First-principles data

crystal & case & functional & remark & ionization potential [eV] \\
\hline
PtSSe & sheet, +0.8% biaxial strain in its plane & rev-vdW-DF2 & doubtful & 5.73 \\